DFT results

According to r2SCAN+rVV10, a freestanding HfO2 membrane with (011) faces and 8 cation layers, derived from the polar oIII polymorph (Pca2_1) (polar axis c, with 2 × (O replaced by 2 F) on each face per 37 Å² cell) (remark: not checked against measurements; the k-mesh can miss a band edge) has an electron affinity χ of the positively poled surface, referenced to the bulk conduction band minimum of 3.79 eV and an electron affinity from the bulk CBM at the negative polar surface of 5.74 eV.
At the HSE06 on r2SCAN+rVV10 geometries level, a freestanding Hf0.5Zr0.5O2 membrane with (011) faces and 4 cation layers, derived from the polar oIII polymorph (Pca2_1) (polar axis c, Hf and Zr in alternate planes, with 1 × (OH⁻ added on the positive face and H⁺ added on the negative face) per 37 Å² cell) (remark: not checked against measurements; sensitive to the arrangement of H; the k-mesh can miss a band edge) shows an electron affinity χ of the positively poled surface, referenced to the bulk conduction band minimum of 2.38 eV and an electron affinity from the bulk CBM at the negative polar surface of 1.11 eV.
According to HSE06 on r2SCAN+rVV10 geometries, a freestanding ZrO2 membrane with (110) faces and 4 cation layers, derived from the polar oIII polymorph (Pca2_1) (polar axis c, bare) (remark: not checked against measurements; the k-mesh can miss a band edge) has a depth of the bulk conduction band minimum below the mean vacuum level of the two faces of 1.31 eV.